Calculated properties

Within r2SCAN+rVV10, monoclinic TiAu₂Te₃ (010) (C2/m, monoclinic) (outermost layer TiAu2Te3, subsurface TiAu2Te3) is found to have an outward relaxation of surface Ti atoms relative to the slab center of -0.61 Å.